DFT results

r2SCAN run on diamond (carbon), substitutional Ir (IrC), μ_tot(q = +1) = 0 μB, μ_tot(q = 0) = 1 μB (remark: such values missed their lab check) finished: energy released on relaxing charge state +1 from the equilibrium geometry of charge state 0 to its own = 0.30 eV, dimensionless Huang–Rhys coupling constant S for the defect relaxing in charge state +1 from its charge 0 geometry = 9.9, effective phonon energy ħΩ in charge state +1, along the +1/0 configuration coordinate = 30 meV, energy released on relaxing charge state 0 from the equilibrium geometry of charge state +1 to its own = 0.25 eV, dimensionless Huang–Rhys coupling constant S for the defect relaxing in charge state 0 from its charge +1 geometry = 9.0, effective phonon energy ħΩ in charge state 0, along the +1/0 configuration coordinate = 28 meV
r2SCAN run on gallium mononitride, complex of an As-on-N substitution and a B-on-Ga substitution (AsN–BGa), μ_tot(q = +1) = 1 μB, μ_tot(q = 0) = 0 μB (remark: from an extrapolated curve; such values missed their lab check) finished: energy released on relaxing charge state +1 from the equilibrium geometry of charge state 0 to its own = 0.38 eV, dimensionless Huang–Rhys coupling constant S for the defect relaxing in charge state +1 from its charge 0 geometry = 7.0
DD-r2SCAN run on InGaZnO4 (space group P2/m), N on O's site next to Sn on In's site, with its cations ordered, on the In site with 6 O neighbours at a mean 2.19 Å and the O site with 1 Ga + 3 In neighbours at a mean 2.15 Å, net spin 1 μB at charge +3 and 2 μB at charge +2, in a metastable form at charge +2 (remark: it has rearranged away from the named sites; one charge is never the lowest (negative U); the pair isn't bound at some charges; such values missed their lab check) finished: energy released on relaxing charge state +3 from the equilibrium geometry of charge state +2 to its own = 1.47 eV
DD-r2SCAN run on aluminium nitride, Os-on-Al substitution (OsAl), μ_tot(q = -2) = 3 μB, μ_tot(q = -3) = 2 μB (remark: such values missed their lab check) finished: energy released on relaxing charge state -2 from the equilibrium geometry of charge state -3 to its own = 0.97 eV, dimensionless Huang–Rhys coupling constant S for the defect relaxing in charge state -2 from its charge -3 geometry = 41, effective phonon energy ħΩ in charge state -2, along the -2/-3 configuration coordinate = 20 meV, energy released on relaxing charge state -3 from the equilibrium geometry of charge state -2 to its own = 1.01 eV, dimensionless Huang–Rhys coupling constant S for the defect relaxing in charge state -3 from its charge -2 geometry = 36, effective phonon energy ħΩ in charge state -3, along the -2/-3 configuration coordinate = 24 meV
HISS run on 3C-SiC (space group F-43m), Si on C's site, net spin 1 μB at charge +1 and 0 μB at charge 0 (remark: such values missed their lab check) finished: energy released on relaxing charge state +1 from the equilibrium geometry of charge state 0 to its own = 0.39 eV, dimensionless Huang–Rhys coupling constant S for the defect relaxing in charge state +1 from its charge 0 geometry = 5.3, effective phonon energy ħΩ in charge state +1, along the +1/0 configuration coordinate = 66 meV, energy released on relaxing charge state 0 from the equilibrium geometry of charge state +1 to its own = 0.46 eV, dimensionless Huang–Rhys coupling constant S for the defect relaxing in charge state 0 from its charge +1 geometry = 5.7, effective phonon energy ħΩ in charge state 0, along the +1/0 configuration coordinate = 76 meV
HSE06 run on hafnon (hafnium(IV) silicate), Fe-on-Hf substitution (FeHf), total magnetization (μB): 7 for q = +1, 6 for q = 0, metastable minimum for q = 0 (remark: from an extrapolated curve; such values missed their lab check) finished: energy released on relaxing charge state +1 from the equilibrium geometry of charge state 0 to its own = 1.30 eV, dimensionless Huang–Rhys coupling constant S for the defect relaxing in charge state +1 from its charge 0 geometry = 41
DD-RSH-CAM run on zinc-blende GeSi (space group F-43m, No. 216), La-on-Si substitution (LaSi) (remark: not converged with the cell's size; a charge may not be stable; unreliable, as a larger cell changes the relaxation energy greatly; this method missed its lab check on levels) finished: Franck-Condon shift d_FC for capture of a hole by a center of charge -1 = 0.21 eV
DD-r2SCAN run on m-hafnium(IV) oxide, complex of a C-on-O substitution and a Si-on-Hf substitution (CO–SiHf), on O bonded to 3 Hf at 2.08 Å on average, magnetization 1 μB per cell at charge +3 and 0 μB per cell at charge +2 (remark: it has rearranged away from the named sites; such values missed their lab check) finished: energy released on relaxing charge state +3 from the equilibrium geometry of charge state +2 to its own = 1.53 eV, dimensionless Huang–Rhys coupling constant S for the defect relaxing in charge state +3 from its charge +2 geometry = 38, effective phonon energy ħΩ in charge state +3, along the +3/+2 configuration coordinate = 37 meV, energy released on relaxing charge state +2 from the equilibrium geometry of charge state +3 to its own = 1.44 eV, dimensionless Huang–Rhys coupling constant S for the defect relaxing in charge state +2 from its charge +3 geometry = 34, effective phonon energy ħΩ in charge state +2, along the +3/+2 configuration coordinate = 38 meV
DD-r2SCAN run on corundum (aluminum(III) oxide), Mn-on-Al substitution (MnAl), μ_tot(q = 0) = 4 μB, μ_tot(q = -1) = 5 μB (remark: such values missed their lab check) finished: energy released on relaxing charge state 0 from the equilibrium geometry of charge state -1 to its own = 1.70 eV, dimensionless Huang–Rhys coupling constant S for the defect relaxing in charge state 0 from its charge -1 geometry = 26, effective phonon energy ħΩ in charge state 0, along the 0/-1 configuration coordinate = 57 meV, energy released on relaxing charge state -1 from the equilibrium geometry of charge state 0 to its own = 1.78 eV, dimensionless Huang–Rhys coupling constant S for the defect relaxing in charge state -1 from its charge 0 geometry = 30, effective phonon energy ħΩ in charge state -1, along the 0/-1 configuration coordinate = 53 meV
HSE06 run on alpha-calcium difluoride, O-on-F substitution (OF), μ_tot(q = 0) = 1 μB, μ_tot(q = -1) = 0 μB (remark: from an extrapolated curve; such values missed their lab check) finished: energy released on relaxing charge state 0 from the equilibrium geometry of charge state -1 to its own = 1.95 eV, dimensionless Huang–Rhys coupling constant S for the defect relaxing in charge state 0 from its charge -1 geometry = 50
HSE06 run on 2H-tungsten(IV) sulfide (space group P63/mmc, No. 194), W-site vacancy (VW), μ_tot(q = 0) = 0 μB, μ_tot(q = -1) = 1 μB (remark: such values missed their lab check) finished: energy released on relaxing charge state 0 from the equilibrium geometry of charge state -1 to its own = 0.07 eV, dimensionless Huang–Rhys coupling constant S for the defect relaxing in charge state 0 from its charge -1 geometry = 4.8, effective phonon energy ħΩ in charge state 0, along the 0/-1 configuration coordinate = 16 meV, energy released on relaxing charge state -1 from the equilibrium geometry of charge state 0 to its own = 0.09 eV, dimensionless Huang–Rhys coupling constant S for the defect relaxing in charge state -1 from its charge 0 geometry = 5.3, effective phonon energy ħΩ in charge state -1, along the 0/-1 configuration coordinate = 17 meV
DD-r2SCAN run on wurtzite ZnO (space group P63mc), Ir on Zn's site, net spin 0 μB at charge +3 and 1 μB at charge +2 (remark: such values missed their lab check) finished: energy released on relaxing charge state +3 from the equilibrium geometry of charge state +2 to its own = 1.11 eV, dimensionless Huang–Rhys coupling constant S for the defect relaxing in charge state +3 from its charge +2 geometry = 36, effective phonon energy ħΩ in charge state +3, along the +3/+2 configuration coordinate = 27 meV, energy released on relaxing charge state +2 from the equilibrium geometry of charge state +3 to its own = 1.26 eV, dimensionless Huang–Rhys coupling constant S for the defect relaxing in charge state +2 from its charge +3 geometry = 39, effective phonon energy ħΩ in charge state +2, along the +3/+2 configuration coordinate = 29 meV
r2SCAN run on quartz (silicon(IV) oxide) (space group P3221, No. 154), interstitial B atom (B_i), total magnetization (μB): 0 for q = +1, 1 for q = 0, metastable minimum for q = +1 (remark: one charge is never the lowest (negative U); such values missed their lab check) finished: energy released on relaxing charge state +1 from the equilibrium geometry of charge state 0 to its own = 1.50 eV, dimensionless Huang–Rhys coupling constant S for the defect relaxing in charge state +1 from its charge 0 geometry = 53, effective phonon energy ħΩ in charge state +1, along the +1/0 configuration coordinate = 23 meV, energy released on relaxing charge state 0 from the equilibrium geometry of charge state +1 to its own = 1.69 eV, dimensionless Huang–Rhys coupling constant S for the defect relaxing in charge state 0 from its charge +1 geometry = 54, effective phonon energy ħΩ in charge state 0, along the +1/0 configuration coordinate = 27 meV
r2SCAN run on cubic yttrium sesquioxide (space group Ia-3, No. 206), Hf-on-Y substitution (HfY), yttrium site having 6 oxygen neighbours, mean distance 2.28 Å, excess of spin-up over spin-down worth 1 μB at charge 0 and 0 μB at charge -1, charge 0 relaxed to a metastable form (remark: from an extrapolated curve; such values missed their lab check) finished: energy released on relaxing charge state -1 from the equilibrium geometry of charge state 0 to its own = 0.80 eV, dimensionless Huang–Rhys coupling constant S for the defect relaxing in charge state -1 from its charge 0 geometry = 31
HISS run on gallium monoarsenide, complex of a Cu-on-Ga substitution and an interstitial H atom (Cu_Ga–H_i), μ_tot(q = 0) = 1 μB, μ_tot(q = -1) = 0 μB (remark: from an extrapolated curve; such values missed their lab check) finished: energy released on relaxing charge state 0 from the equilibrium geometry of charge state -1 to its own = 0.10 eV, dimensionless Huang–Rhys coupling constant S for the defect relaxing in charge state 0 from its charge -1 geometry = 6.8
r2SCAN+rVV10 with HSE06 band edges run on gallium(III) antimonide, Fe-on-Ga substitution (FeGa) (remark: an unsure finite-size correction; unreliable, as a larger cell changes the relaxation energy greatly; this method missed its lab check on levels) finished: reorganization energy for electron capture by the q = 0 defect = 0.09 eV